{"formula": "non-crystalline InGaZnO₄ with 6.9 surface OH groups per square nanometer", "case": "reaction Mo(PhEt)2 → Mo(PhEt)* + PhEt (Mo(PhEt)2 = bis(ethylbenzene)molybdenum), lateral cell area: 1.16 nm²", "xc": "HSE06-D3(BJ)//r2SCAN+rVV10", "remark": "r2SCAN+rVV10 missed its lab check on barriers; a lower path may exist; crowded by its periodic images; one patch of a glass that a learned potential made; the slab has a lower form", "ΔE_TS (vs. separated reactants) [eV]": 0.44}
{"formula": "bare Mo(110)", "case": "Si(NCO)4 adsorbed on a full inhibitor layer of aniline (bound by aniline → C6H6N* + ½ H2; 2.6 per nm²), less one molecule per cell,, 1.54 nm² cell", "xc": "optB88-vdW//r2SCAN+rVV10", "remark": "not checked against measurements", "molecular adsorption energy (negative if bound) [eV]": -2.71}
{"formula": "TiN(100) (clean surface)", "case": "reaction [C6H5N]H* + AlH3(NMe3) → [C6H5N]AlH2(NMe3)* + H2 (AlH3(NMe3) = trihydrido(trimethylamine)aluminium) at a full inhibitor layer of aniline (bound by aniline → C6H6N* + ½ H2; 4.5 per nm²), 1.78 nm² supercell, gas pressure 10 Pa", "xc": "transition-state theory on rev-vdW-DF2//r2SCAN+rVV10", "remark": "not checked against measurements; its electronic state is in doubt; with estimated vibrations", "log10 of the site-normalized net reaction rate in s⁻¹ at 150 °C, with competing channels neglected": -24.0, "log10 of the site-normalized net reaction rate in s⁻¹ at 250 °C, with competing channels neglected": -19.3, "log10 of the site-normalized net reaction rate in s⁻¹ at 350 °C, with competing channels neglected": -16.2}
{"formula": "non-crystalline Al₂O₃ with 7.2 surface OH groups per square nanometer", "case": "reaction O-H* + MoO2Cl2 → O-MoO2Cl* + HCl at a full inhibitor layer of trimethoxy(phenyl)silane (bound by SiPh(OMe)3 + H* → SiC8H11O2* + CH4O; 1.8 per nm²), less one molecule per cell,, 1.11 nm² supercell, gas pressure 10 Pa", "xc": "transition-state theory on r2SCAN+rVV10", "remark": "not checked against measurements; one patch of a glass that a learned potential made; the slab has a lower form; with estimated vibrations", "log₁₀ of the Arrhenius prefactor for the surface reaction starting from the adsorbed state, in s⁻¹, at 400 °C": 13.2}
{"formula": "amorphous MoO3 with 4.1 OH per nm² (a model of molybdenum's native oxide), carrying the product of O-H* + MoO2(acac)2 → O-MoO2(acac)* + Hacac", "case": "reaction MoO2(acac)* + H2 → MoHO2* + Hacac, lateral cell area: 1.46 nm²", "xc": "ωB97M-V//r2SCAN+rVV10", "remark": "not checked against measurements; from a constrained structure, not a true saddle; one patch of a glass that a learned potential made; the precursor's own reaction is doubtful", "activation energy E_a referenced to the adsorbed state [eV]": 1.72, "ΔE_TS (vs. separated reactants) [eV]": 1.62}
{"formula": "pristine Cu(100)", "case": "reaction Ru(EtCp)2 → C14H17Ru* + H* (by C-H scission; Ru(EtCp)2 = bis(ethylcyclopentadienyl)ruthenium) at a full inhibitor layer of (dimethylamino)trimethylsilane (bound by SiMe3(NMe2) → SiC5H14N* + ½ H2; 2.0 per nm²), less one molecule per cell,, 1.01 nm² supercell, gas pressure 10 Pa", "xc": "transition-state theory on rev-vdW-DF2//r2SCAN+rVV10", "remark": "not checked against measurements; crowded by its periodic images; with estimated vibrations", "Arrhenius activation energy of the reaction from the adsorbed state at 250 °C [eV]": 1.03, "decadic logarithm of the rate coefficient in s⁻¹ for reaction out of the adsorbed state at 250 °C": 3.7}
{"formula": "pristine Rh(111)", "case": "reaction MoO2Cl2 → MoOCl2* + O* at a full inhibitor layer of (dimethylamino)trimethylsilane (bound by SiMe3(NMe2) → SiC5H14N* + ½ H2; 2.0 per nm²), 0.99 nm² supercell, gas pressure 10 Pa", "xc": "transition-state theory on r2SCAN+rVV10", "remark": "not checked against measurements; r2SCAN+rVV10's magnetism here may be an artefact; the inhibitors move aside, over an unknown barrier; with estimated vibrations", "log₁₀ of the Arrhenius prefactor for the surface reaction starting from the adsorbed state, in s⁻¹, at 400 °C": 13.2, "decadic logarithm of the rate coefficient in s⁻¹ for reaction out of the adsorbed state at 400 °C": 2.2}
{"formula": "pristine Co(0001)", "case": "tricarbonyl(cycloheptatriene)molybdenum adsorbed, lateral cell area: 0.84 nm²", "xc": "transition-state theory on optB88-vdW//r2SCAN+rVV10", "remark": "not checked against measurements", "Arrhenius E_des for intact molecular desorption at 250 °C [eV]": 2.45, "log10 of the first-order rate constant for molecular desorption in s⁻¹ at 150 °C": -8.5, "log10 of the first-order rate constant for molecular desorption in s⁻¹ at 250 °C": -2.9, "log10 of the first-order rate constant for molecular desorption in s⁻¹ at 350 °C": 0.9, "log10 of the first-order rate constant for molecular desorption in s⁻¹ at 450 °C": 3.6}
{"formula": "bare Ru(0001)", "case": "reaction Co(CO)3(NO) → Co(CO)2(NO)* + CO*, 1.01 nm² cell, gas at 10 Pa", "xc": "transition-state theory on r2SCAN+rVV10", "remark": "this method missed its lab check on sticking probabilities; the saddle may be that of another motion", "Arrhenius activation energy of the reaction from the adsorbed state at 250 °C [eV]": 0.29, "log₁₀ of the Arrhenius prefactor for the surface reaction starting from the adsorbed state, in s⁻¹, at 250 °C": 13.5, "decadic logarithm of the rate coefficient in s⁻¹ for reaction out of the adsorbed state at 250 °C": 10.7, "log10 of the reverse rate constant in s⁻¹ at 250 °C": 9.1, "lg(r_f / s⁻¹) per site, reverse reaction excluded, T = 250 °C": 4.2}
{"formula": "pristine W(110)", "case": "reaction Mo(cht)(CO)3 → C10H7MoO3* + H* (by C-H scission; Mo(cht)(CO)3 = tricarbonyl(cycloheptatriene)molybdenum) at a full inhibitor layer of butanethiol (bound by BuSH → C4H9S* + ½ H2; 6.1 per nm²), 1.48 nm² supercell, gas pressure 10 Pa", "xc": "transition-state theory on r2SCAN+rVV10", "remark": "not checked against measurements; from a constrained structure, not a true saddle; its electronic state is in doubt; the final products' energy is unknown; the inhibitors move aside, over an unknown barrier; with estimated vibrations", "log10 of the site-normalized net reaction rate in s⁻¹ at 150 °C, with competing channels neglected": -81.3, "log10 of the site-normalized net reaction rate in s⁻¹ at 250 °C, with competing channels neglected": -66.7, "log10 of the site-normalized net reaction rate in s⁻¹ at 350 °C, with competing channels neglected": -56.7}
{"formula": "β-Si3N4(0001) with 6.0 OH and 6.0 NH per nm², carrying the product of O-H* + RuCpEt(CO)2 → O-Ru(C5H5)(CO)2* + C2H6", "case": "reaction Ru(C5H5)(CO)2* + H2 → RuH(CO)2* + CpH, lateral cell area: 1.50 nm²", "xc": "r2SCAN+rVV10", "remark": "not checked against measurements; the slab has a lower form", "reaction energy to the adsorbed products, relative to the separated reactants [eV]": 0.21, "reaction energy between isolated reactants and isolated products [eV]": 1.62, "energy of the separated products relative to the separated reactants, with surface annealing [eV]": 1.18, "desorption energy E_des of the gas-phase product [eV]": 1.41}
{"formula": "OH-terminated disordered RuO₂ layer on Ru(0001) at 3.8 OH/nm², modelling native ruthenium oxide", "case": "reaction O-H* + Ru(tmm)(CO)3 → O-Ru(CO)3(tmm·H)* (Ru(tmm)(CO)3 = tricarbonyl(trimethylenemethane)ruthenium) at a full inhibitor layer of pyridine (bound by pyridine → pyridine*; 1.9 per nm²), less one molecule per cell,, lateral cell area: 1.57 nm²", "xc": "r2SCAN+rVV10", "remark": "not checked against measurements; from a constrained structure, not a true saddle; one patch of a glass that a learned potential made; the true top may be higher", "ΔE_TS (vs. separated reactants) [eV]": -0.14, "transition-state destabilization by the inhibitor (positive if raised), inhibited minus uninhibited surface at their respective best sites [eV]": -0.05}